Calculated properties

| formula | space group | case | measured | theory | result |
|---|---|---|---|---|---|
| Cu4SnAs | P4mm | - | - | MACE-MPA-0 (machine-learned potential) | lowest Γ-point phonon frequency excluding acoustic modes (imaginary reported as negative) 66.98 1/cm |
| Hg2Cd3S4Se | R3m | - | - | Stillinger-Weber (force field) | lowest Γ-point phonon frequency excluding acoustic modes (imaginary reported as negative) 38.47 1/cm |
| C | - | atomically thin sheet, +2.4% biaxial strain in its plane | - | GFN1-xTB (tight binding) | lowest Γ-point phonon frequency excluding acoustic modes (imaginary reported as negative) 789.3 1/cm |
| PbCd5S3Se3 | Cm | - | - | SevenNet-0+D3(BJ) (machine-learned potential) | lowest Γ-point phonon frequency excluding acoustic modes (imaginary reported as negative) 11.78 1/cm |
| Ag2Nb8O21 | C2/m | - | - | SevenNet-l3i5 (machine-learned potential) | lowest Γ-point phonon frequency excluding acoustic modes (imaginary reported as negative) 36.35 1/cm |
| NbTaY2O8 | C2 | +1.5% uniaxial strain along [001] | - | GGA-PBEsol | lowest Γ-point phonon frequency excluding acoustic modes (imaginary reported as negative) 120.2 1/cm |
| ZnMg5Te6 | P31m | - | - | PET-OMAD-S (machine-learned potential) | lowest Γ-point phonon frequency excluding acoustic modes (imaginary reported as negative) 35.62 1/cm |
| ZnSiN2 | R3m | - | - | GGA-PBEsol | lowest Γ-point phonon frequency excluding acoustic modes (imaginary reported as negative) 163.1 1/cm |
| Cu2NBr | P-4m2 | - | - | SevenNet-l3i5 (machine-learned potential) | lowest Γ-point phonon frequency excluding acoustic modes (imaginary reported as negative) 62.96 1/cm |
| Sn3Ti3N8 | P-6 | - | - | PET-OMAD-S (machine-learned potential) | lowest Γ-point phonon frequency excluding acoustic modes (imaginary reported as negative) -331.3 1/cm |
| Nb2LiNaO6 | R3 | - | - | MACE-MPA-0 (machine-learned potential) | lowest Γ-point phonon frequency excluding acoustic modes (imaginary reported as negative) 129.3 1/cm |
| Si3As4 | P31c | -1.2% biaxial strain in the (0001) plane | - | GGA-PBEsol | lowest Γ-point phonon frequency excluding acoustic modes (imaginary reported as negative) 49.08 1/cm |
| MgGeN2 | R3m | +1.5% biaxial strain in the (0001) plane | - | PET-OMat-S (machine-learned potential) | lowest Γ-point phonon frequency excluding acoustic modes (imaginary reported as negative) 160.0 1/cm |
| half-Heusler BiNiY | - | - | - | CHGNet 0.3.0+D3(BJ) (machine-learned potential) | lowest Γ-point phonon frequency excluding acoustic modes (imaginary reported as negative) 101.8 1/cm |
| LiAu2 | P-3m1 | - | - | GGA-PBE | lowest Γ-point phonon frequency excluding acoustic modes (imaginary reported as negative) 34.78 1/cm |
| Ti2GeO6 | C2 | - | - | GGA-PBEsol | lowest Γ-point phonon frequency excluding acoustic modes (imaginary reported as negative) 80.63 1/cm |
| Ga2Al3YN6 | P3m1 | -3.6% biaxial strain in the (0001) plane, other dimensions held | - | PET-OMat-S (machine-learned potential) | lowest Γ-point phonon frequency excluding acoustic modes (imaginary reported as negative) 87.74 1/cm |
| hcp Al | - | +1.5% shear strain between [1-100] and [11-20] | - | EAM (force field) | lowest Γ-point phonon frequency excluding acoustic modes (imaginary reported as negative) 129.1 1/cm |
| SnO2 | P63mc | - | SnO2 (P42/mnm): refractive index 1.997 (at 589 nm); SnO2 (rutile, P42/mnm): electronic permittivity 3.92 (low temperature) | PBE+D3(BJ) | lowest Γ-point phonon frequency excluding acoustic modes (imaginary reported as negative) 44.93 1/cm; average high-frequency dielectric constant 4.222; zero-frequency electronic refractive index (directional average) 2.055 |
| Cd2STe | P3m1 | - | - | PBE+D4 | lowest Γ-point phonon frequency excluding acoustic modes (imaginary reported as negative) 26.13 1/cm |
| orthorhombic SiS2 | Ibam | - | - | r2SCAN+D4 | lowest Γ-point phonon frequency excluding acoustic modes (imaginary reported as negative) 77.11 1/cm; average high-frequency dielectric constant 3.869; zero-frequency electronic refractive index (directional average) 1.967 |
| InAlO3 | P63/mmc | - | - | GGA-PBEsol | lowest Γ-point phonon frequency excluding acoustic modes (imaginary reported as negative) 92.09 1/cm |
| CuAu-type NiPt | - | at 8 GPa | - | GGA-PBEsol | lowest Γ-point phonon frequency excluding acoustic modes (imaginary reported as negative) 207.2 1/cm |
| GaInPAs | R3m | +1.5% biaxial strain in the (0001) plane, other dimensions held | - | GFN1-xTB (tight binding) | lowest Γ-point phonon frequency excluding acoustic modes (imaginary reported as negative) 40.81 1/cm |
| TiAl3-type Ga3Ta | - | - | - | PET-OMAD-S (machine-learned potential) | lowest Γ-point phonon frequency excluding acoustic modes (imaginary reported as negative) 95.38 1/cm |
| ZnMgCl4 | C2/m | +1.6% biaxial strain in the (100) plane | - | MACE-MPA-0+D3(BJ) (machine-learned potential) | lowest Γ-point phonon frequency excluding acoustic modes (imaginary reported as negative) 87.98 1/cm |
| TiHfPb2O6 | P4mm | - | - | PBEsol+U | lowest Γ-point phonon frequency excluding acoustic modes (imaginary reported as negative) 36.14 1/cm |
| TeO3 | R-3c | at 15 GPa | - | PET-MAD-S 1.6 (machine-learned potential) | lowest Γ-point phonon frequency excluding acoustic modes (imaginary reported as negative) 231.2 1/cm |
| P | Cmce | -0.5% biaxial strain in the (010) plane | - | PBE+D3(BJ) | lowest Γ-point phonon frequency excluding acoustic modes (imaginary reported as negative) 87.19 1/cm |
| Pb2GeSn | R3m | - | - | GGA-PBE | lowest Γ-point phonon frequency excluding acoustic modes (imaginary reported as negative) 24.86 1/cm |
| GaBa3PO7 | P63mc | - | - | SevenNet-0 (machine-learned potential) | lowest Γ-point phonon frequency excluding acoustic modes (imaginary reported as negative) -80.39 1/cm |
| NbNa3O8 | I-42m | - | - | SevenNet-0 (machine-learned potential) | lowest Γ-point phonon frequency excluding acoustic modes (imaginary reported as negative) -55.48 1/cm |